{"formula": "tetragonal Mn4HfAs2(1 0 0) surface", "sg": "P42/mnm", "case": "10.4 Å thin film", "xc": "rev-vdW-DF2", "remark": "doubtful", "DOS within ~0.2 eV of E_F [states/eV per atom]": 0.857, "near-E_F spin polarization [%]": -10.83, "maximum site-projected spin moment [μ_B]": 3.334}
{"formula": "monoclinic AuMn2CrN", "sg": "P2", "case": "Ag incorporated on the Au sublattice, on 1 of 6 sublattice sites", "xc": "HSE06", "net spin magnetisation per cell [μ_B]": 0.067, "maximum site-projected spin moment [μ_B]": 3.900}
{"formula": "SrHfB2C2", "sg": "P-3m1", "case": "neutral Sr vacancy, 24-atom cell", "xc": "r²SCAN", "DOS within ~0.4 eV of E_F [states/eV per atom]": 0.227}
{"formula": "double perovskite FeCa2SbO6", "case": "neutral Fe-on-Ca antisite, 40 atoms per supercell, pure elements as reference", "xc": "r²SCAN", "remark": "not the ground state", "defect formation enthalpy ΔH_f [eV]": 5.11}
{"formula": "ZrMo2O8", "sg": "C2/c", "case": "W substituting for Mo, 1 in 8", "xc": "M06-SX", "calculated largest energy gap near the Fermi level [eV]": 5.033, "calculated highest occupied to lowest unoccupied eigenvalue gap [eV]": 5.033}
{"formula": "cubic UKCsBr6", "sg": "F-43m", "xc": "PBEsol+U", "remark": "doubtful", "calculated bandgap [eV]": 0.00}
{"formula": "tetragonal GaLa3O(1 1 0) surface", "sg": "P4/mmm", "case": "10.7 Å thin film", "xc": "rMS-RPBEl", "remark": "doubtful: it includes the strain energy of another functional's geometry", "γ_surf [J m⁻²]": 0.59}
{"formula": "trigonal HgCd5Se6", "sg": "P31m", "case": "Au incorporated on the Cd sublattice (site 2 of 2), on 1 of 15 sublattice sites", "xc": "LDA", "calculated highest occupied to lowest unoccupied eigenvalue gap [eV]": 0.000}
{"formula": "rhombohedral Ba2PI", "sg": "R-3m", "xc": "GGA-PBEsol", "average electron effective mass [mₑ]": 0.44}
{"formula": "tetragonal Zn3AuAgRh", "sg": "I4/mmm", "xc": "rev-vdW-DF2", "DOS within ~0.4 eV of E_F [states/eV per atom]": 0.271}
{"formula": "cubic In2Y6CO", "sg": "Fm-3m", "xc": "r²SCAN", "DOS within ~0.4 eV of E_F [states/eV per atom]": 0.405}
{"formula": "Ta3Sn", "sg": "P4/mmm", "case": "Bi substituting for Sn, 1 in 8", "xc": "r²SCAN+rVV10", "substitution energy E_sub [eV]": 1.36}
{"formula": "Fe6Ga4Si5Ge3", "sg": "Amm2", "xc": "optPBE-vdW", "remark": "doubtful: it includes the strain energy of another functional's geometry", "energy of mixing ΔE_mix (reference states: Fe3Ga2Si4 and Fe3Ga2Ge4, both in space group Cmcm) [meV/atom]": 15.40}
{"formula": "monoclinic ZnSnCdO3(0 1 0) surface", "sg": "P21/m", "case": "4.4 Å thin film", "xc": "HISS", "valence band maximum below the vacuum level [eV]": 6.39}
{"formula": "tetragonal Ta4C5", "sg": "I4/m", "xc": "LAK", "calculated bandgap [eV]": 0.00}
{"formula": "scheelite-type holmium vanadate(0 0 1) surface", "case": "5.5 Å thin film", "xc": "r²SCAN", "net spin moment [μ_B/atom]": 0.67}